First-principles data

| Formula | Symmetry | Case | Method | Result |
|---|---|---|---|---|
| Mg8IrSn2 | Immm | 193Ir Mössbauer spectrum | r2SCAN | electric quadrupole splitting at the iridium nucleus -2.26 mm/s; zz component of the Ir electric-field-gradient tensor in its principal axis system -14.5 ×10²¹ V/m²; (V_xx − V_yy)/V_zz at the Ir site 0.23 |
| trigonal Mn₁₁Ta₄O₂₁ | P-3c1, No. 165 | - | r2SCAN | AFM ordering temperature (T_N) 113 K; mean-field transition temperature T_MF 185 K; Weiss constant θ -292 K |
| CuAu-ordered GaAlN₂ | P-4m2, No. 115 | - | r2SCAN | √⟨u²⟩ per Cartesian component for Ga at 0 K 0.035 angstrom; √⟨u²⟩ per Cartesian component for Al at 0 K 0.042 angstrom; √⟨u²⟩ per Cartesian component for N at 0 K 0.048 angstrom |
| tetragonal Ca₃SnTe₄ | P4/mmm, No. 123 | Te monovacancy, 1d site at (0.5, 0.5, 0.5) | DD-RSH-CAM | trap level E_t − E_v (−/2−) 0.95 eV; trap depth E_c − E_t (−/2−) 0.00 eV |